Calculations on a Si atom (in C3H9OSi; bonded to O and 2 C, and to O of the surface) of the adsorbed product of the step O-SiMe3* + H2O2 → O-SiMe2(OMe)* + H2O (earlier: SiMe3(NMe2) binds at O-H and loses NMe2 as HNMe2) on α-cristobalite SiO2(101) with 4.9 single silanols per nm² (coverage 0.61 per nm²) with r2SCAN on r2SCAN+rVV10 geometries (remark: the product may have lower forms) yield a Bader charge of Si (ground state) of 3.01 e, a Bader charge of Si (with the core hole, counting its charge) of 2.57 e and an adsorbate's gain of Bader electrons with the core hole (which overstates the charge transfer) of 0.20.

Calculations on a surface Si atom (bonded to 3 Si, and to Si of the adsorbate; level with the adsorbate-free surface's top heavy atom) beside the adsorbed product of the step Si-H* + SiHCl3 → Si-SiHCl2* + HCl on Si(100)-(2×1), with one H on each dimer atom (coverage 0.85 per nm²) with r2SCAN on r2SCAN+rVV10 geometries (remark: the product may have lower forms) yield a Bader charge of Si (ground state) of 0.10 e and a Bader charge of Si (with the core hole, counting its charge) of -1.49 e.